{"compound": "GaP", "system": "cadmium-vacancy pair (Cd_Ga–V_P), charge 0, atom: Cd with 3 P at 2.65 to 2.66 Å and 3 Ga at 3.12 to 3.28 Å, part of the defect", "method": "PBEsol ΔSCF on r2SCAN geometries", "remark": "such values missed their lab check, which had only other elements; one k-point can split like atoms by about 0.3 eV", "core-level Cd 3d binding-energy shift (relative to Cd on Ga's site at charge -1) [eV]": 0.60}
{"compound": "CdTe", "system": "phosphorus-hydrogen pair (P_Te–H_i), charge 0, atom: Cd with 1 P at 2.54 Å and 3 Te at 2.87 Å, 2.5 Å from the defect", "method": "r2SCAN ΔSCF", "remark": "such values missed their lab check, which had only other elements", "core-level Cd 3d binding-energy shift (relative to the perfect crystal) [eV]": -0.18, "initial-state part of the Cd 3d shift (relative to the perfect crystal) [eV]": -0.17, "final-state (screening) part of the Cd 3d shift (relative to the perfect crystal) [eV]": -0.01}